Calculated properties

Q: What does ωB97M-V//r2SCAN+rVV10 with a CCSD(T) cluster correction give for the reaction O-H* + B2H6 → O-B2H5* + H2 (first ligand exchange) on α-cristobalite SiO2(101) surface with a single-silanol density of 4.9 nm⁻² (1.63 nm² cell) (remark: not checked against measurements)?
A: The adsorption energy of the reactant before it reacts (negative values mean binding) is -0.30 eV.

Task: estimate the HSE06-D3(BJ)//r2SCAN+rVV10 result for the reaction BH3(g) → BH2* + H* (dissociative adsorption) at the two atoms of one dimer (bare Si and bare Si) on clean Si(001)-2×1, calculated in a cell of four dimers (1.18 nm² cell) (remark: not checked against measurements).
Answer: adsorption energy of the reactant before it reacts (negative values mean binding) -2.14 eV and product energy referenced to the separated reactants -2.08 eV

Task: estimate the rev-vdW-DF2//r2SCAN+rVV10 result for the reaction C2H2(g) → C2H2* (addition to dangling bonds; one C atom bonds to the bare site) at a bare Si atom on 4H-SiC(0001), otherwise H-terminated (a neighbouring Si bears H, 0.98 nm² cell) (remark: not checked against measurements).
Answer: adsorption energy of the reactant before it reacts (negative values mean binding) -0.15 eV and product energy referenced to the separated reactants -1.13 eV

Task: estimate the r2SCAN+rVV10 result for the reaction SiCl2(g) + H* → SiHCl2* (insertion in a surface bond) at a surface Si atom on hydrogen-covered silicon (001)-2×1 surface with a single subsurface germanium atom immediately under the reacting site (2.36 nm² cell) (remark: not checked against measurements).
Answer: adsorption energy of the reactant before it reacts (negative values mean binding) -0.63 eV and product energy referenced to the separated reactants -2.01 eV